DFT results

ordered Ge1.5Si1.5N4 in Cc, No. 9, neutral Si monovacancy (site 1 of 3), 28-atom cell, from the pure elements
functional: MS2
remark: doubtful: it includes the strain energy of another functional's geometry
defect formation energy: 10.85 eV

In3Ga2AlAs6 in P3m1, No. 156
functional: GGA-PBEsol
a: 4.159 Å
cell length c: 20.43 Å

ScHf4N5 in I4/m, No. 87
functional: MACE-MPA-0 (machine-learned potential)
minimum optical phonon frequency ω_min at the Γ point (imaginary modes negative): 103.8 cm^-1

TiNbN2 in I41/amd, No. 141
functional: r²SCAN
electronic density of states near the Fermi level (within about 0.4 eV): 0.457 states/eV per atom